{"formula": "monoclinic LaYb3S6", "sg": "P21/m", "case": "(001) surface plane, terminated by S over Yb and S", "xc": "r2SCAN+rVV10", "work function [eV]": 5.7}
{"formula": "rhombohedral ZnPdF6", "sg": "R-3", "case": "Zn-site In", "xc": "r2SCAN with HSE06 band edges", "remark": "further charges may be stable", "transition level above valence band (+1/0) [eV]": 2.43, "transition level below conduction band (+1/0) [eV]": 1.43}
{"formula": "Sr3MoO6", "sg": "P21/c", "case": "Pm on Sr's site, site 2a at 0 0 0", "xc": "r2SCAN with HSE06 band edges", "remark": "further charges may be stable", "zero phonon line (hole capture at charge 0) [eV]": 3.05, "relaxation energy (hole capture at charge 0) [eV]": 0.85, "mean phonon energy (hole capture at charge 0) [meV]": 74, "classical barrier to nonradiative capture (hole capture at charge 0) [eV]": 1.41, "emission peak if radiative (hole capture at charge 0) [eV]": 2.19, "emission width at 300 K (hole capture at charge 0) [eV]": 0.63}
{"formula": "tetragonal pentamolybdenum trisilicide", "case": "(100) surface plane, terminated by Mo over Si", "xc": "r²SCAN", "tensile surface stress averaged over directions [N/m]": 2.5}
{"formula": "HfO2", "case": "Y migration by the vacancy mechanism, monoclinic, on Hf's site, paired with a vacancy of Hf, charge -5", "xc": "HSE06", "remark": "The guest and the vacancy have formal charges of one sign, so they may repel, and be kept together only by the definition; this method missed its lab check", "migration barrier (along [0 0 1]) [eV]": 2.66}
{"formula": "Y0.5Gd1.5Ti2O7", "sg": "Fd-3m", "case": "statistically disordered mixed crystal", "xc": "HSE06", "computed band gap [eV]": 4.5}
{"formula": "tetragonal Ga2SiSe", "sg": "I-42d", "case": "Se-site F", "xc": "r2SCAN with HSE06 band edges", "transition level above valence band (+1/-1) [eV]": 0.98, "transition level below conduction band (+1/-1) [eV]": 0.78}
{"formula": "triclinic Pr2MoB2O9", "sg": "P-1", "case": "O vacancy, 2i, frac. coords. 0.36 0.06 0.38, growth conditions minimizing the defect's E_form", "xc": "r2SCAN with HSE06 band edges", "remark": "further charges may be stable", "formation energy with Fermi level at valence band top (charge +2) [eV]": -2.54, "formation energy with Fermi level at valence band top (charge +1) [eV]": -0.57, "formation energy with Fermi level at valence band top (charge 0) [eV]": 2.77}
{"formula": "cubic scandium sesquioxide", "sg": "Ia-3", "case": "Sc vacancy adjacent to Sc-site Mg", "xc": "HSE06", "remark": "Mg_Sc–v_Sc(-4) may not be converged", "metastable transition level above valence band (-3/-4) [eV]": 2.12, "metastable transition level below conduction band (-3/-4) [eV]": 3.57}
{"formula": "orthorhombic AuAlSe2", "sg": "Ibam", "case": "Al vacancy", "xc": "r2SCAN+rVV10 with HSE06 band edges", "emission width at 300 K (electron capture at charge -2) [eV]": 0.29}
{"formula": "bismuthinite (Bi2S3)", "sg": "Pnma", "case": "Bi vacancy, site 4c at 0.01 0.25 0.17, in the growth that favours it most", "xc": "r2SCAN+rVV10 with HSE06 band edges", "formation energy with Fermi level in mid gap [eV]": 1.11}
{"formula": "monoclinic KBiP2S7", "sg": "P21/c", "case": "(010) surface plane, terminated by S over KS, from the bulk band edges", "xc": "HSE06", "electron affinity [eV]": 3.0}
{"formula": "orthorhombic Sc2SeS2", "sg": "Immm", "case": "neutral Sc vacancy, under scandium-rich conditions", "xc": "r²SCAN", "unrelaxed formation energy [eV]": 9.11, "change of net moment [μB]": 1}
{"formula": "Bi2InCrO6", "sg": "P21/c", "case": "(010) surface, ending in O over O and BiO, from the bulk band edges", "xc": "r2SCAN+U", "electron affinity [eV]": 3.5}
{"formula": "tetragonal dinickel boride", "sg": "I4/mcm", "case": "(211) surface plane, terminated by B over Ni", "xc": "r²SCAN", "tensile surface stress averaged over directions [N/m]": 3.4}
{"formula": "4H-carborundum", "case": "Si-site As adjacent to Si-site Al", "xc": "HSE06", "net spin moment (charge 0) [μB]": 0}